{"formula": "HfZr2N3", "sg": "#10", "xc": "MACE-MPA-0 (machine-learned potential)", "bulk modulus K [GPa]": 258}
{"formula": "zabuyelite (Li2CO3)", "sg": "#15", "case": "-1.5% biaxial strain in the (100) plane", "xc": "GGA-PBE", "electron band mass [m_e]": 1.84}